DFT results

According to r²SCAN, YCrO4F (space group C2/m) has a VB1–VB2 splitting of 0.16 eV.